DFT results

When Hf$_{0.75}$Zr$_{0.25}$O$_2$, polar orthorhombic Pca21 structure, O sublattice 6.25% vacant with no charge compensation (0 GPa, one Hf$_{24}$Zr$_8$O$_{60}$ quasirandom supercell, spatially uniform +P to −P switching, tetragonal pathway) is calculated with r²SCAN+rVV10 (remark: not checked against measurements), the switching barrier is 79.5 meV per formula unit and the energy of the reversed state relative to the start, with the dopants left in place is 11.3 meV per formula unit.
When Mn substituting for Ga paired with Sn substituting for Ga in wurtzite GaN [P6$_3$mc] (net spin moment: 4 μB for charge +1, 5 μB for charge 0) is calculated with DFT (r2SCAN) (remark: this method missed its lab check), the transition level above valence band (+1/0) is 1.04 eV and the transition level below conduction band (+1/0) is 1.32 eV.
We ran optB88-vdW//rev-vdW-DF2 on CH$_3$CH$_2$I* → C$_2$H$_5$* + I* on Mo(110) already carrying 1.8 × 10¹⁴ CH$_2$CHCHCH$_2$/cm² (periodic surface cell of 1.12 square nanometres) (remark: the same calculation in rev-vdW-DF2 missed its lab check on clean surfaces' barriers; the layer has a lower arrangement that the search missed; any barrier to entering the layer is left out; the saddle is mainly another motion than the bond's breaking; further bonds break past the saddle) and found that its energy of the transition state relative to the gas-phase reactant is -1.13 eV.
We ran r²SCAN+rVV10 on the band of the rock of CH3 bonded to C (the lower in wavenumber of 2 such; 4 modes per cell) at the reacting site after the step O-H* + Ru(EtCp)(dmpd) → O-Ru(dmpd)* + EtCpH (dmpd = 2,4-dimethylpentadienyl) on α-cristobalite SiO2(101) with 4.9 single silanols per nm² (1.6 nm² cell) (remark: the product may have lower forms) and found that its share of the named motion in the band is 58 %.
When an ordered monolayer of the alcohol C10H5F17O (R-OH → RO* + H*, R = 1H,1H,2H,2H-perfluorodecyl, H* on a surface anion) on pristine (110) surface of rutile SnO$_2$ (grafting density 1.86 molecules/nm², 2 per simulation cell) is calculated with optB88-vdW on rev-vdW-DF2 geometries (remark: not checked against measurements; sensitive to the slab's thickness), the reaction energy per molecule (from the uncoated surface and the gas, negative if favourable) is -3.06 eV.
We ran harmonic transition-state theory on RPBE//rev-vdW-DF2 on O$_3$* → O$_2$* + O* on Ru(10-15) with 8.9 × 10¹⁴ O atoms/cm² present beforehand (periodic surface cell of 1.35 square nanometres) (remark: the layer rearranges into a higher form than its reference, and a lower one may exist; the search may have missed a lower arrangement of the layer; the barrier may be far too high, as the top wasn't joined to the reactant; no saddle, as the path falls straight to the products) and found that its log10 of the backward rate constant in s⁻¹ (300 °C, per site at unit coverages) is -7.0.
We ran DFT (r2SCAN) on Cr diffusing by the vacancy mechanism in AlNi [Pm-3m] (on the Ni sublattice, in a pair with one Ni vacancy) and found that its magnetic moment of Cr (at the transition state) is 2.95 μB, its relaxation volume (at the transition state) is 8.8 Å³, its shortest Cr-Al distance (at the transition state) is 2.54 Å and its shortest Cr-Ni distance (at the transition state) is 2.80 Å.
When one Kr atom in a-Ga$_2$O$_3$ (at one cell's bottleneck, in a ring of 6 Ga and 6 O atoms, centred 1.23 Å from the nearest atom of the undisturbed glass, closest contact Kr to O 2.53 Å) is calculated with rev-vdW-DF2 on r²SCAN+rVV10 geometries (remark: not checked against measurements; a learned potential made the glass; bonds of the glass change; a lower path may be missing), the barrier to permeation (highest point of the easiest path through the glass, relative to the free gas) is 5.70 eV and the barrier to diffusion (highest point of the easiest path through the glass, relative to the lowest site) is 3.99 eV.